PBE gives Ba2LaTaO6 [R-3] a formation energy of -3.2 eV/atom.
MACE-MPA-0 (machine-learned potential) gives NbZrSnO6 [P3m1, no. 156] a shear modulus (Hill average) of 69.49 GPa, a Young's modulus (Hill average) of 179.4 GPa, an elastic constant C11 of 253.5 GPa, an elastic constant C12 of 82.09 GPa, an elastic constant C13 of 109.7 GPa and an elastic constant C33 of 185.2 GPa.